compound & symmetry & method & result \\
\hline
monoclinic Al2Au6Pd & C2/m, no. 12 & DFT-r2SCAN & Im ε_inter at ħω = 3 eV 9.3; Im ε_inter at ħω = 5 eV 5.3 \\
tetragonal In2PdRh2Sc5 & P4/mbm, no. 127 & DFT-r2SCAN & Im ε_inter at ħω = 0.5 eV 79; Im ε_inter at ħω = 0.75 eV 60; Im ε_inter at ħω = 1 eV 41; Im ε_inter at ħω = 1.25 eV 27; Im ε_inter at ħω = 1.5 eV 19; Im ε_inter at ħω = 2 eV 19 \\
tetragonal InRh5La2B2 & P4/mbm, no. 127 & DFT-r2SCAN & Im ε_inter at ħω = 3 eV 14; Im ε_inter at ħω = 5 eV 13 \\
tetragonal Mg11Y & I41/amd, no. 141 & DFT-r2SCAN & Im ε_inter at ħω = 3 eV 5.7; Im ε_inter at ħω = 5 eV 0.89 \\
BaMg2CoGa & P4/mmm & DFT-r2SCAN & Im ε_inter at ħω = 0.5 eV 22; Im ε_inter at ħω = 0.75 eV 21; Im ε_inter at ħω = 1 eV 13; Im ε_inter at ħω = 1.25 eV 15; Im ε_inter at ħω = 1.5 eV 15; Im ε_inter at ħω = 2 eV 17 \\
rhombohedral AlPd4Sc2La & R-3m, no. 166 & DFT-r2SCAN & Im ε_inter at ħω = 3 eV 8.7; Im ε_inter at ħω = 5 eV 8.6 \\
fcc Fe & Fm-3m, no. 225 & DFT-r2SCAN & Im ε_inter at ħω = 3 eV 13; Im ε_inter at ħω = 5 eV 5.0 \\
PtCu4Au3 & I4/mmm & DFT-r2SCAN & Im ε_inter at ħω = 3 eV 8.7; Im ε_inter at ħω = 5 eV 5.3 \\
tetragonal PdIrBa2N & P4/mmm, no. 123 & r²SCAN+rVV10 & Im ε_inter at ħω = 3 eV 8.2; Im ε_inter at ħω = 5 eV 3.8 \\
tetragonal Sn2Rh4Ni2B & I4/mmm, no. 139 & DFT-r2SCAN & Im ε_inter at ħω = 3 eV 10; Im ε_inter at ħω = 5 eV 8.0 \\
tetragonal Ir2MgSc & P4/mmm, no. 123 & DFT-r2SCAN & Im ε_inter at ħω = 3 eV 9.8; Im ε_inter at ħω = 5 eV 12 \\
hexagonal Zn6Ca2Sr & P6/mmm, no. 191 & DFT-r2SCAN & Im ε_inter at ħω = 0.5 eV 50; Im ε_inter at ħω = 0.75 eV 19; Im ε_inter at ħω = 1 eV 19; Im ε_inter at ħω = 1.25 eV 21; Im ε_inter at ħω = 1.5 eV 17; Im ε_inter at ħω = 2 eV 5.9 \\
hexagonal SnAgPr & P63mc, no. 186 & DFT-r2SCAN & Im ε_inter at ħω = 0.5 eV 2.4; Im ε_inter at ħω = 0.75 eV 17; Im ε_inter at ħω = 1 eV 19; Im ε_inter at ħω = 1.25 eV 17; Im ε_inter at ħω = 1.5 eV 20; Im ε_inter at ħω = 2 eV 25 \\
tetragonal Zn3Au4CaSr2 & P-4m2, no. 115 & DFT-r2SCAN & Im ε_inter at ħω = 3 eV 4.7; Im ε_inter at ħω = 5 eV 4.0 \\
monoclinic Pd8NbMg2 & C2/m, no. 12 & DFT-r2SCAN & Im ε_inter at ħω = 0.5 eV 77; Im ε_inter at ħω = 0.75 eV 46; Im ε_inter at ħω = 1 eV 42; Im ε_inter at ħω = 1.25 eV 36; Im ε_inter at ħω = 1.5 eV 32; Im ε_inter at ħω = 2 eV 34 \\
Y2CuSn & Amm2 & DFT-r2SCAN & Im ε_inter at ħω = 3 eV 8.3; Im ε_inter at ħω = 5 eV 10 \\
cubic AlRuCoMn & F-43m, no. 216 & DFT-r2SCAN & Im ε_inter at ħω = 3 eV 25; Im ε_inter at ħω = 5 eV 6.8 \\
ThTc2 & P63/mmc & DFT-r2SCAN & Im ε_inter at ħω = 0.5 eV 122; Im ε_inter at ħω = 0.75 eV 87; Im ε_inter at ħω = 1 eV 65; Im ε_inter at ħω = 1.25 eV 49; Im ε_inter at ħω = 1.5 eV 53; Im ε_inter at ħω = 2 eV 37 \\
monoclinic Bi2AgBa2 & C2/m, no. 12 & r²SCAN+rVV10 & Im ε_inter at ħω = 3 eV 10; Im ε_inter at ħω = 5 eV 5.6 \\
tetragonal AlScLa & P4/nmm, no. 129 & DFT-r2SCAN & Im ε_inter at ħω = 0.5 eV 42; Im ε_inter at ħω = 0.75 eV 50; Im ε_inter at ħω = 1 eV 40; Im ε_inter at ħω = 1.25 eV 33; Im ε_inter at ħω = 1.5 eV 25; Im ε_inter at ħω = 2 eV 19 \\
SrMgPd & P4/nmm & DFT-r2SCAN & Im ε_inter at ħω = 0.5 eV 61; Im ε_inter at ħω = 0.75 eV 34; Im ε_inter at ħω = 1 eV 43; Im ε_inter at ħω = 1.25 eV 36; Im ε_inter at ħω = 1.5 eV 20; Im ε_inter at ħω = 2 eV 8.7 \\
tetragonal Pd2DyGe2 & I4/mmm, no. 139 & DFT-r2SCAN & Im ε_inter at ħω = 3 eV 9.1; Im ε_inter at ħω = 5 eV 8.2 \\
hexagonal AlNiTi & P-62m, no. 189 & DFT-r2SCAN & Im ε_inter at ħω = 3 eV 18; Im ε_inter at ħω = 5 eV 7.8 \\
tetragonal Ag3Pd12Mg & P4/mmm, no. 123 & DFT-r2SCAN & Im ε_inter at ħω = 0.5 eV 69; Im ε_inter at ħω = 0.75 eV 33; Im ε_inter at ħω = 1 eV 33; Im ε_inter at ħω = 1.25 eV 25; Im ε_inter at ħω = 1.5 eV 20; Im ε_inter at ħω = 2 eV 16 \\
orthorhombic Zn11Yb3 & Immm, no. 71 & DFT-r2SCAN & Im ε_inter at ħω = 3 eV 12; Im ε_inter at ħω = 5 eV 5.3 \\
tetragonal Co4FeMn5 & P4/mmm, no. 123 & DFT-r2SCAN & Im ε_inter at ħω = 3 eV 23; Im ε_inter at ħω = 5 eV 6.4 \\
hexagonal Ta3BaSe6 & P63/mcm, no. 193 & r²SCAN+rVV10 & Im ε_inter at ħω = 3 eV 7.4; Im ε_inter at ħω = 5 eV 10 \\
cubic InHfCo2 & Fm-3m, no. 225 & DFT-r2SCAN & Im ε_inter at ħω = 3 eV 14; Im ε_inter at ħω = 5 eV 10 \\
rhombohedral AgPt3Y4 & R-3m, no. 166 & DFT-r2SCAN & Im ε_inter at ħω = 3 eV 5.7; Im ε_inter at ħω = 5 eV 13 \\
tetragonal CuPdTi2 & P4/mmm, no. 123 & DFT-r2SCAN & Im ε_inter at ħω = 0.5 eV 73; Im ε_inter at ħω = 0.75 eV 39; Im ε_inter at ħω = 1 eV 32; Im ε_inter at ħω = 1.25 eV 24; Im ε_inter at ħω = 1.5 eV 18; Im ε_inter at ħω = 2 eV 12 \\
monoclinic La4NSeS2 & P2/m, no. 10 & DFT-r2SCAN & Im ε_inter at ħω = 0.5 eV 49; Im ε_inter at ħω = 0.75 eV 45; Im ε_inter at ħω = 1 eV 18; Im ε_inter at ħω = 1.25 eV 8.7; Im ε_inter at ħω = 1.5 eV 4.5; Im ε_inter at ħω = 2 eV 1.8 \\
tetragonal Sn4Zn3MgSr2 & P-4m2, no. 115 & DFT-r2SCAN & Im ε_inter at ħω = 0.5 eV 19; Im ε_inter at ħω = 0.75 eV 15; Im ε_inter at ħω = 1 eV 11; Im ε_inter at ħω = 1.25 eV 8.5; Im ε_inter at ħω = 1.5 eV 15; Im ε_inter at ħω = 2 eV 22 \\